Computed values

- cubic double perovskite strontium aluminum niobate: r2SCAN+rVV10 electron effective mass 1.14 m₀